crystal; space group; theory; result; measured
tetragonal SrPd4Al8; I4/mmm; r2SCAN+rVV10; "ρ 5.68 g/cc; energy relative to the most stable decomposition products 26 meV/atom; cohesive energy E_c 4.49 eV per atom; total DOS at the Fermi energy 0.25 per eV per atom"; -
tetragonal CuHg2GaSe4; I-42m; r2SCAN+rVV10; "ρ 7.05 g/cc; energy relative to the most stable decomposition products 24 meV/atom; cohesive energy E_c 2.80 eV per atom"; -
hexagonal InTaSe2; P-6m2; PBEsol; "ρ 8.20 g/cc; energy relative to the most stable decomposition products -1 meV/atom; total DOS at the Fermi energy 0.37 per eV per atom"; -
orthorhombic BaTiO3; Amm2; r2SCAN; "ρ 5.95 g/cc; energy relative to the most stable decomposition products -40 meV/atom; cohesive energy E_c 6.46 eV per atom"; BaTiO3 (tetragonal, P4mm): density 6.02 g/cm³ (calculated from crystal structure)
full-Heusler Co2FeAl; -; r2SCAN; "ρ 7.36 g/cc; energy relative to the most stable decomposition products -8 meV/atom; cohesive energy E_c 4.82 eV per atom; total DOS at the Fermi energy 0.23 per eV per atom"; -
orthorhombic Mg2ZnAs2; Ibca; r2SCAN+rVV10; "ρ 3.96 g/cc; energy relative to the most stable decomposition products 36 meV/atom; cohesive energy E_c 2.85 eV per atom"; -
rhombohedral Li2Ni3Sb2; R3m; r2SCAN; "ρ 7.06 g/cc; energy relative to the most stable decomposition products 22 meV/atom; cohesive energy E_c 3.51 eV per atom; total DOS at the Fermi energy 0.53 per eV per atom"; -
Rb2SiAs2; Ibam; r2SCAN; "ρ 3.56 g/cc; energy relative to the most stable decomposition products -96 meV/atom; cohesive energy E_c 2.96 eV per atom"; -
rhombohedral TlScS2; R-3m; r2SCAN; "ρ 5.59 g/cc; energy relative to the most stable decomposition products -19 meV/atom; cohesive energy E_c 4.58 eV per atom"; -
monoclinic Ca8MgZnFe6Si16O48; C2; r2SCAN+U; "ρ 3.62 g/cc; energy relative to the most stable decomposition products 2 meV/atom"; -
monoclinic La7Ga16OsO36; Cm; r2SCAN; "ρ 6.21 g/cc; energy relative to the most stable decomposition products 91 meV/atom; cohesive energy E_c 5.52 eV per atom"; -
Mg2SiN4; P-4; r2SCAN; "ρ 2.57 g/cc; cohesive energy E_c 4.28 eV per atom"; -
monoclinic CaLaMnSbO6; Pc; r2SCAN+U; "ρ 5.83 g/cc; energy relative to the most stable decomposition products -7 meV/atom"; -
hexagonal Y10Sn3Te3; P-62m; r2SCAN; "ρ 6.05 g/cc; energy relative to the most stable decomposition products 36 meV/atom; cohesive energy E_c 4.60 eV per atom; total DOS at the Fermi energy 0.54 per eV per atom"; -
orthorhombic LaPd5Ge3; Cmcm; r2SCAN; "ρ 9.06 g/cc; energy relative to the most stable decomposition products 56 meV/atom; cohesive energy E_c 4.69 eV per atom; total DOS at the Fermi energy 0.39 per eV per atom"; -
orthorhombic Ti2TcSi6; C222; r2SCAN; "ρ 4.96 g/cc; energy relative to the most stable decomposition products 27 meV/atom; cohesive energy E_c 5.36 eV per atom; total DOS at the Fermi energy 0.34 per eV per atom"; -